First-principles data

Si (Fd-3m), interstitial Zr at the Lomer edge dislocation, Burgers vector 1/2⟨110⟩, line along ⟨110⟩, glide plane (001), core structure: 5/7 ring, one defect per 15.4 Å of line | HSE06 on r2SCAN geometries (remark: not checked against measurements; the crystal between the cell's cores is strongly sheared) | 0/-1 charge-state transition energy in the bulk crystal, away from the dislocation, referenced to the bulk valence band edge 1.07 eV